DFT results

crystal & space group & case & functional & remark & specific surface energy [J/m2] \\
\hline
tetragonal Ca1 In2 Pd4 (100) surface & P4_2/mnm & 7.8 Å slab & r2SCAN+rVV10 & - & 1.41 \\
monoclinic Al6 Cu2 Ni1 Pt1 (010) surface & Cm & 6.2 Å slab & LDA & doubtful: it includes the strain energy of another functional's geometry & 1.72 \\
TiFeCoGa & F-43m & (110) surface, 4.1 Å film & r²SCAN & doubtful & 2.09 \\
orthorhombic Cl3 K2 Tl1 (001) surface & Immm & 13.3 Å slab & HSE06 & - & 0.25 \\
orthorhombic Al1 Ce2 Ru2 (110) surface & Cmce & 10.1 Å slab & MACE-MPA-0 (machine-learned potential) & doubtful: the cells may differ in a second way, such as a distortion that only some of them made, so their differences needn't come from the stated change & 1.19 \\
tetragonal Hf5 Nb1 Rh4 (110) surface & P4/mmm & 4.7 Å slab & HSE06 & doubtful: it includes the strain energy of another functional's geometry & 1.70 \\
In3Ga2P4Sb & R3m & (11-20) surface, 4.1 Å film & HSE06 & doubtful: it includes the strain energy of another functional's geometry & 0.40 \\
YTaN2O & Pmc21 & (010) surface, 6.1 Å film & r²SCAN & - & 0.83 \\
rhombohedral Al3 Cu4 (11-20) surface & R3m & 6.8 Å slab & EAM (force field) & - & 1.32 \\
rhombohedral Bi1 La1 O3 (0001) surface & R-3 & 9.9 Å slab & PBEsol & - & 1.02 \\
tetragonal Nb1 Ta2 (100) surface & I4/mmm & 11.5 Å slab & r²SCAN & - & 2.65 \\
hexagonal Ce1 In1 Pt1 (10-10) surface & P-62m & 6.5 Å slab & HSE06 & doubtful: it includes the strain energy of another functional's geometry & 1.41 \\